| Formula | Symmetry | Method | G [GPa] | Modulus of elasticity [GPa] |
|---|---|---|---|---|
| Pr$_{2}$AlO$_{3}$N | #107 | r2SCAN | 113 | 283 |